DFT results

With HSE06 hybrid DFT, we obtain for the lithium-lithium pair (Li_Zn–Li_Zn) in InGaZnO₄ (P2/m) (alloy in an ordered configuration) an E_b (E_F = E_v + E_g/2, positive means attraction) of -0.40 eV and an E_b (n-type limit, E_F = E_c, positive means attraction) of -0.40 eV.
Calculations on a nitrogen dopant on a sulfur site in Bi₃In₅S₁₂ (C2/m) (lattice site 4i, frac. coords [0.19, 0, 0.35]) with r2SCAN with HSE06 band edges (remark: further charges may be stable) yield a ZPL energy for electron capture by the 0 charge state of 1.54 eV, a relaxation energy E_rel (electron capture, initial charge 0) of 0.66 eV, an average vibrational quantum for electron capture by a centre of charge 0 of 23 meV, a lower bound on the Huang–Rhys factor S for electron capture in charge state 0 of 28.9, a configuration-coordinate crossing-point barrier for electron capture by the 0 charge state of 0.29 eV and a PL peak position for radiative electron capture by the 0 charge state of 0.88 eV.
With r2SCAN meta-GGA, we obtain for the (001) surface of tetragonal LaOCl (P4/nmm) (ending in Cl over La) a surface energy σ of 0.2 J/m².
With r2SCAN meta-GGA, we obtain for the MgCdSi₂As₄(110) surface (I-4) (As-terminated, with MgSi beneath, from the bulk band edges) an ionisation energy of 5.2 eV.
Calculations on the CaP(11-20) surface (P-62m) (terminated by 2 Ca, with Ca and 6 P beneath, from the bulk band edges) with HSE06 hybrid DFT (remark: The ionisation energy lies outside the usual range, so it may be wrong) yield an ionisation energy of 2.3 eV.
Calculations on CaO₂ (Pna2₁) with r2SCAN meta-GGA yield an O–O nearest-neighbor distance of 1.49 angstrom and a d_NN(Ca–O) of 2.36 angstrom.
With r2SCAN meta-GGA, we obtain for the clinopyroxene ZnSiO₃(110) surface (C2/c) (terminated by O (out of SiO₂), with SiO (out of SiO₂) and O beneath) a perpendicular relaxation of the outermost oxygen atoms away from the slab's central plane of -0.71 angstrom.
With r2SCAN with HSE06 band edges, we obtain for a germanium dopant on a phosphorus site in filled skutterudite CeFe₄P₁₂ (Im-3) (defect formation energy minimized over growth conditions) a charge-state 0 formation energy (E_F at the VB maximum) of 1.45 eV and a charge-state -1 formation energy (E_F at the VB maximum) of 1.46 eV.
With r2SCAN with HSE06 band edges, we obtain for a nitrogen dopant on a sulfur site in SrY₂S₄ (Pnma) (Wyck. 4c, x/a = 0.48, y/b = 0.25, z/c = 0.28) a transition level ε(2+/3+) measured from the VBM of 0.25 eV and a transition level ε(2+/3+) measured down from the CBM of 2.52 eV.
Calculations on a tellurium dopant on a bismuth site in antiperovskite Mg₃BiN (defect formation energy minimized over growth conditions) with r2SCAN with HSE06 band edges yield a charge-state +1 formation energy (E_F at the VB maximum) of -0.57 eV and a charge-state 0 formation energy (E_F at the VB maximum) of 0.69 eV.
With r2SCAN+rVV10 with HSE06 band edges, we obtain for a missing phosphorus atom in Mg₂P₂Se₆ (R-3) a transition level ε(0/1+) measured from the VBM of 1.69 eV, a transition level ε(0/1+) measured down from the CBM of 1.31 eV, a transition level ε(1-/0) measured from the VBM of 1.94 eV, a transition level ε(1-/0) measured down from the CBM of 1.07 eV, a transition level ε(3-/1-) measured from the VBM of 2.29 eV and a transition level ε(3-/1-) measured down from the CBM of 0.72 eV.
Calculations on a tin dopant on an antimony site in GeSb₂Te₄ (R3m) (site 3a: 0 0 0.48) with DD-RSH-CAM yield a transition level ε(1-/0) measured from the VBM of 0.00 eV and a transition level ε(1-/0) measured down from the CBM of 0.33 eV.
Calculations on the fluorine-fluorine pair (F_N–Fᵢ) in GaN with r2SCAN meta-GGA (remark: F_i can rearrange into a lower defect) yield an E_b (F_N•• + Fᵢ′ ⇌ (F_N–Fᵢ)•, positive means attraction) of 2.77 eV.
With HSE06 hybrid DFT, we obtain for the nitrogen self-interstitial in sinoite (Si₂ON₂) a transition level ε(0/1+) measured from the VBM of 0.99 eV, a transition level ε(0/1+) measured down from the CBM of 5.60 eV, a transition level ε(1-/0) measured from the VBM of 3.29 eV, a transition level ε(1-/0) measured down from the CBM of 3.30 eV, a transition level ε(3-/1-) measured from the VBM of 4.47 eV and a transition level ε(3-/1-) measured down from the CBM of 2.12 eV.
With r2SCAN+rVV10 with HSE06 band edges, we obtain for a missing arsenic atom in MgCdGe₂As₄ (I-4) (defect formation energy minimized over growth conditions) an E_form (E_F at midgap) of 1.98 eV.
With r2SCAN meta-GGA, we obtain for the Cs₅Cd₂Tl₁₁(001) surface (Amm2) (Tl-terminated, with Tl, 2 Tl, 2 Tl (out of CsTl₂) and 2 Cd beneath) a work function φ of 3.6 eV.
Calculations on Mg on Sc's site in ScAl7N8 (Cm) with DD-RSH-CAM (remark: further charges may be stable) yield a transition level ε(1-/0) measured from the VBM of 1.52 eV and a transition level ε(1-/0) measured down from the CBM of 4.54 eV.
Calculations on the Fe₂Pd₃Au(100) surface (P4/mmm) (terminated by half a plane of Pd, with Fe₂Au beneath) with r2SCAN meta-GGA yield a perpendicular relaxation of the outermost palladium atoms away from the slab's central plane of -0.07 angstrom.
Calculations on a random alloy of SrₓBa₁₋ₓGd₂O₄ (x = 0.5) (Pnma) with r2SCAN meta-GGA yield an average magnitude of the local Gd spin moment (atomic spheres) of 6.84 μ_B.
With HSE06 hybrid DFT, we obtain for Niᵢ migration in θ-Al₂O₃ (charge state +2, unpaired electrons: 2) (remark: this method missed its lab check) a migration energy along the [0 1 0] direction of 0.53 eV.
Calculations on the (110) surface of IrSn2 (Fm-3m) (ending in IrSn2 over IrSn2) with r2SCAN meta-GGA yield a work function φ of 4.6 eV.
With HSE06 hybrid DFT, we obtain for the (20-1) surface of Y2GeO5 (C2/c) (ending in O over O, from the bulk band edges) an EA of 1.7 eV.
With r2SCAN+rVV10, we obtain for Co₂PdTa₄S₁₂ (C2/m) a computed E_g (monolayer) of 0.17 eV, a computed monolayer direct band gap of 0.17 eV and a computed monolayer bandgap with SOC of 0.18 eV.
Calculations on the niobium self-interstitial in InNbO₄ (P2/c) with HSE06 hybrid DFT yield a transition level ε(4+/5+) measured from the VBM of 2.67 eV, a transition level ε(4+/5+) measured down from the CBM of 2.21 eV, a transition level ε(3+/4+) measured from the VBM of 2.99 eV, a transition level ε(3+/4+) measured down from the CBM of 1.89 eV, a transition level ε(2+/3+) measured from the VBM of 2.99 eV and a transition level ε(2+/3+) measured down from the CBM of 1.89 eV.